Task: estimate the r2SCAN+rVV10 result for the band of the symmetric Hf-O stretch of O bonded to C and Hf (mixed with the O-C stretch of CH3 bonded to O; one mode per cell) at the reacting site after the step O-Hf(OMe)3* + H2S → O-Hf(OMe)2(SH)* + MeOH (earlier: Hf(OMe)4 monomer binds at O-H and loses OMe as MeOH) on α-cristobalite SiO2(101) with 4.9 single silanols per nm² (1.6 nm² cell) (remark: the product may have lower forms; less sure, as it couples to atoms that were held).
Answer: share of the assigned vibration in the band 65 %